Computed values

DFT-HSE06 gives the Ge–N complex (Ge_C–N_C) in diamond (C) (charge 0, spin 1/2, about Cs symmetry, nucleus: C with 4 C at 1.53 to 1.55 Å, 2.34 Å from the atom with the most spin, mean of 2 alike) an A(¹³C) principal value (smallest in magnitude) of 37.3 MHz, a ¹³C hyperfine principal value A2 (intermediate in magnitude) of 37.6 MHz, a ¹³C hyperfine principal value Azz (largest in magnitude) of 47.6 MHz and a part of the ¹³C hyperfine constant a_iso due to core-electron spin polarization of -2.45 MHz.
DFT-HSE06 gives interstitial Pt in 4H-SiC (P63mc) (4H polytype, charge -1, spin 1/2, about C1 symmetry, nucleus: C with 4 Si at 1.85 to 1.89 Å, 1.85 Å from the atom with the most spin) an A(¹³C) principal value (smallest in magnitude) of 22.7 MHz, a ¹³C hyperfine principal value A2 (intermediate in magnitude) of 23.0 MHz, a ¹³C hyperfine principal value Azz (largest in magnitude) of 35.3 MHz and a part of the ¹³C hyperfine constant a_iso due to core-electron spin polarization of -3.15 MHz.